First-principles data

- InBiSb2Se2Te4 [Pm]: r2SCAN (remark: doubtful: it includes the strain energy of another functional's geometry) enthalpy of mixing ΔH<sub>mix</sub> from the Pm end members BiSbSeTe<sub>2</sub> and InSbSeTe<sub>2</sub> 2.872 meV atom⁻¹